Calculated properties

Compound	Symmetry	System	Functional	Remark	Result
(Ca, Si)-codoped w-Al0.67Sc0.33N with Ca on 2.08% and Si on 2.08% of cation sites	-	fully relaxed Al30Sc16SiCaN48 supercell, one special quasi-random structure	r²SCAN	-	static relative permittivity εr normal to c at constant strain 9.59; static dielectric constant along c at fixed strain 13.02
bare GaAs(110)	-	reaction Hf(NMe2)4 → Hf(NMe2)3* + NMe2* (dissociative adsorption), 1.35 nm² cell	RPBE//r²SCAN+rVV10	not checked against measurements	E_ads of the unreacted molecule (negative = bound) 0.86 eV; overall reaction energy, from the separated reactants to the product 0.94 eV; reaction energy at the most stable site found, from separated reactants to product 1.07 eV
CaF2	Fm-3m	B on Ca's site	r²SCAN	the spin is unsure	number of unpaired electrons (q = +1) 0.0; number of unpaired electrons (q = -1) 0.0; number of unpaired electrons (q = -2) 1; number of unpaired electrons (q = -3) 2; B site-projected magnetic moment inside the PAW augmentation sphere, defect charge -2 0.28 μ_B; B site-projected magnetic moment inside the PAW augmentation sphere, defect charge -3 0.57 μ_B
a-In–Ga–Zn–O with cation ratio In:Ga:Zn = 4:1:1	-	O atom (of those within 4 Å) whose 1s level changes most at an O vacancy (charge +2)	LAK ΔSCF on r²SCAN geometries	not checked against measurements; a learned potential made the glass; some sites include a lasting rearrangement of the glass	1σ spread of the O 1s core-level binding-energy shift over 16 sites 0.33 eV
free pair of neutral magnesium and lutetium atoms	-	lowest electronic state located, positive if the negative end points away from Lu	scalar-relativistic r²SCAN	-	permanent dipole moment (PDM) at R = 2 Å 1.99 D; permanent dipole moment (PDM) at R = 2.2 Å 1.91 D; permanent dipole moment (PDM) at R = 2.4 Å 1.61 D; permanent dipole moment (PDM) at R = 2.6 Å 0.46 D; permanent dipole moment (PDM) at R = 2.8 Å 0.56 D; permanent dipole moment (PDM) at R = 3 Å 0.65 D
single Rh adatom on Rh(111) with 1/4 ML of adsorbed I	-	-	r²SCAN+rVV10	not checked against measurements; the program warned about an electronic state; the slab's magnetism may be an artefact; the added element's arrangement is assumed	lowest-barrier direction's hop activation energy 0.363 eV
the reaction SiCl2CH3* → SiClCH3* + Cl* on W(110)	-	-	RPBE//rev-vdW-DF2	further bonds break past the saddle	forward barrier Ea,fwd, referenced to the adsorbed reactant 0.14 eV
NH2-functionalized (101) face of α-cristobalite SiO2 (4.9 groups/nm²)	-	band of the scissor of NH2 bonded to Hf and Si (mixed with the scissor of NH2 bonded to Si; 2 modes per cell) at the reacting site after the step N-H* + HfCl4 → N-HfCl3* + HCl, cell area 1.6 nm²	r²SCAN+rVV10	such values missed their lab check in r2SCAN+rVV10; one of several forms of this termination; the product may have lower forms	ω_harm (intensity-weighted mean) 1567 cm⁻¹; harmonic frequency ω of the deuterated analog (D for H) 1161 cm⁻¹
P4mm PbTiO3(001) slab between two IrO2-terminated SrIrO3(001) electrodes held at the same potential	-	17 cation layers, PbO-terminated, cubic perovskite SrIrO3 strained to match the film, abrupt interfaces, single domain	spin-polarized r²SCAN+rVV10 on geometries relaxed without spin	the same calculation in r2SCAN+rVV10 missed its lab check; a band edge is near the Fermi level in r2SCAN+rVV10, so carriers may spill into the film; includes any change in the interface's bonding	change in electron barrier height on polarisation reversal (pointing away from the electrode minus towards it) 1.18 eV
bilayer of WSSe (S-W-Se from the bottom) on MoSSe (S-Mo-Se from the bottom) in AbA AcA stacking	-	stacking sequence read from the bottom up, capital letters denote anions, lattice-matched by strain	r²SCAN+rVV10	not checked against measurements	energy measured from that of the AbA BaB registry 69.18 meV per unit cell; interlayer gap Δz between the interfacial atomic planes 3.767 Å; potential step (top vacuum minus bottom vacuum) 1427.3 mV
unsupported 8-cation-layer ZrO2 (100) slab cleaved from the tetragonal P42/nmc phase	-	bare surfaces, 1 × 2 lateral supercell, indices for lattice parameters 3.6, 3.6 and 5.2 Å	LDA on r²SCAN+rVV10 geometries	not checked against measurements	bulk energy difference ΔE, parent phase minus monoclinic (P21/c) phase 54.7 meV per cation
wurtzite GaN	#186	In_Ga-H_i complex, charge +1, Cs symmetry, local vibrational mode: the 3rd highest of 6, a bend or wag of H across its bond to N	r²SCAN	-	kinetic energy distribution (KED) fraction for the H atom in the defect 0.92; vibration angle of the defect's H atom with respect to the c-axis 84 °